Computed values

formula  symmetry  case  theory  remark  result
HfZrO4 (hafnium zirconate)  P2_1  Ca-on-Hf substitution, ordered alloy  DD-RSH-CAM  -  d_min(Ca–O), q = 0 2.12 angstrom; Ca off-site displacement, q = 0 0.23 angstrom; d_min(Ca–O), q = -2 2.19 angstrom; Ca off-site displacement, q = -2 0.06 angstrom
ZrSiO4  I41/amd  vacancy of O next to a vacancy of O, charge -1, spin 1/2, about C2 symmetry, nucleus: O with 1 Si at 1.64 Å and 2 Zr at 2.12 to 2.23 Å, 2.23 Å from the atom with the most spin, mean of 2 alike  PBEsol on HSE06 geometries  this charge is never the stable one  isotropic ¹⁷O HFCC 0.83 MHz; ¹⁷O anisotropic hfi parameter (A∥ − a)/2 -1.58 MHz; ¹⁷O quadrupolar coupling constant CQ -2.90 MHz; spin-up minus spin-down electron count in the atom's Voronoi cell 0.025 electrons
nitrogen vacancy near the a-Al2O3/a-Si3N4 interface  -  1.8 Å from interface 2 in a-Si3N4, coordinated by 3 Si  HSE06 hybrid DFT  one site in one model; shallow levels aren't counted  stable defect charge at EF − EV = 0, with EV that of a-Si3N4 3 e; q at EF = E_CBM of amorphous Si3N4 -1 e
Mo(N(CH3)2)4* → Mo(CH3NCH2)(N(CH3)2)3* + H* on Mo(110) with 5.7 CH3 nm⁻² preadsorbed  -  1.75 nm² of surface per periodic cell  r2SCAN+rVV10//rev-vdW-DF2  the same calculation in rev-vdW-DF2 missed its lab check on clean surfaces' barriers; any barrier to entering the layer is left out  transition-state energy relative to the gas-phase reactant -0.52 eV